{"compound": "La3SnC2", "space_group": "I4/mmm", "method": "AM05", "formation energy [eV atom⁻¹]": -0.07}
{"compound": "C3Sb2Ta5", "space_group": "R-3m", "method": "PBEsol", "formation energy [eV atom⁻¹]": -0.41}
{"compound": "BiHf2SbTi2", "space_group": "I4mm", "method": "RPA@r²SCAN", "formation energy [eV atom⁻¹]": -0.37}
{"compound": "CuTe2Tl", "space_group": "P-4m2", "measured": "CuTe2Tl (phase not stated): formation enthalpy = -72.6 kJ/mol (298 K, EMF)", "method": "rSCAN", "formation energy [eV atom⁻¹]": -0.18}
{"compound": "B2Fe2Mg", "space_group": "I4/mmm", "method": "LDA", "formation energy [eV atom⁻¹]": -0.27}
{"compound": "Al4N3P", "space_group": "Cm", "method": "HSE06", "remark": "doubtful: it includes the strain energy of another functional's geometry", "formation energy [eV atom⁻¹]": -1.05}
{"compound": "LuMgSn2", "space_group": "P4/nmm", "method": "MS-PBEl", "remark": "doubtful: it includes the strain energy of another functional's geometry", "formation energy [eV atom⁻¹]": -0.45}
{"compound": "GeSiC", "space_group": "I41md", "method": "r²SCAN", "formation energy [eV atom⁻¹]": 0.39}
{"compound": "AlCo2Ir2Ti2Zn", "space_group": "P-4m2", "method": "SevenNet-0 (machine-learned potential)", "formation energy [eV atom⁻¹]": -0.71}
{"compound": "HfFe4Zr", "space_group": "F-43m", "method": "HSE06", "formation energy [eV atom⁻¹]": -0.16}
{"compound": "Cd2S3Te2Zn3", "space_group": "R3m", "method": "HSE06", "formation energy [eV atom⁻¹]": -0.72}
{"compound": "Co3GeHf3Si2", "space_group": "P-6", "method": "PBEsol", "formation energy [eV atom⁻¹]": -0.82}